trigonal MgCd2S2Te (space group P3m1), at 1.5 GPa by HSE06 -> lowest zone-center optical phonon frequency (negative if imaginary) 32.89 cm^-1
monoclinic Hf3SnS8 (space group P2) by HSE06 -> calculated E_g^dir 1.270 eV, directional harmonic mean hole mass ⟨1/m_h*⟩⁻¹ 0.398 mₑ